Computed values

compound	system	method	Bader net atomic charge on the reacting V atom, transition state [e]	Bader net atomic charge on the reacting Cl atom, transition state [e]
alpha-cristobalite SiO₂ (101) surface, single silanol coverage 4.9 /nm²	reaction O-VOCl2* + H2O + H2O → O-VOCl(OH)* + HCl + H2O (co-reactant's ligand exchange; following O-H* + VOCl3 → O-VOCl2* + HCl; the grafted V is bonded to one O of the surface), periodic surface cell, 1.63 nm²	r2SCAN+rVV10	2.22	-0.54